t-HfO2 (101) slab in vacuum (P42/nmc, 6 cation layers), indexed on a 3.6 × 3.6 × 5.2 Å cell, bare, doped with 1 Y for Hf and 1 interstitial H per 45 Å² cell, dopants in the second cation layer by r²SCAN on r²SCAN+rVV10 geometries (remark: not checked against measurements; the doped film is only metastable) -> solution energy (taking up bixbyite Y2O3 and H2O and giving off monoclinic HfO2) -0.310 eV per Y, change on doping in the vacuum-level step (face near the dopants minus far face) 0.53 eV
substrate-free ZrO2 film 6 cation layers thick, cut parallel to the (-111) plane of the monoclinic P21/c crystal, bare, doped with 2 Y for Zr and 1 O vacancy per 44 Å² cell, dopants in the outermost cation layer by one-shot HSE06 on r²SCAN+rVV10 orbitals and geometries (remark: not checked against measurements) -> solution energy (taking up bixbyite Y2O3 and giving off monoclinic ZrO2) -0.299 eV per Y
substrate-free Hf0.5Zr0.5O2 film 6 cation layers thick, cut parallel to the (-111) plane of the monoclinic P21/c crystal, Hf and Zr in alternate planes, bare, doped with 2 Y for Hf and 1 O vacancy per 44 Å² cell, dopants in the outermost cation layer by PBEsol on r²SCAN+rVV10 geometries (remark: not checked against measurements) -> solution energy (taking up bixbyite Y2O3 and giving off monoclinic HfO2) -0.333 eV per Y, change on doping in the vacuum-level step (face near the dopants minus far face) -1.07 eV